Computed values

r2SCAN gives Na on Zr's site in ZrO2 (Pca21) a sodium displacement from the lattice site in the +1 charge state of 0.25 angstrom.